Within hybrid DFT (HSE06), V_Ga near the interface of Al2O3 with the As-terminated (001) face of In0.5Ga0.5As (2.4 Å into the In0.5Ga0.5As from interface 2, the lower As-terminated (001) face of In0.5Ga0.5As against Al2O3, at a site bonded to 4 As) (remark: one site in one model; one charge is only metastable; the defect moves or rebonds away from this site; this method missed its lab check; includes rebonding) is found to have a vertical level above valence band of In0.5Ga0.5As (charge 0 to +1) of 0.52 eV, a relaxation energy after the vertical transition (charge 0 to +1) of 0.60 eV and a mass-weighted displacement ΔQ between the charge states (+1/0) of 7.0 amu^½ Å. a near-interface V_As in a pseudomorphic In0.5Al0.5As/In0.5Ga0.5As(001) heterostructure (8.1 Å into the In0.5Al0.5As from interface 2, at a site bonded to 2 Al + 2 In) was studied in hybrid DFT (HSE06) (remark: one site in one model; one charge is only metastable; this method missed its lab check), where its vertical level above valence band of In0.5Ga0.5As (charge +1 to 0) equals 1.25 eV, its relaxation energy after the vertical transition (charge +1 to 0) equals 0.41 eV, its vertical level above valence band of In0.5Ga0.5As (charge 0 to +1) equals 0.41 eV, its relaxation energy after the vertical transition (charge 0 to +1) equals 0.43 eV and its mass-weighted displacement ΔQ between the charge states (+1/0) equals 6.6 amu^½ Å.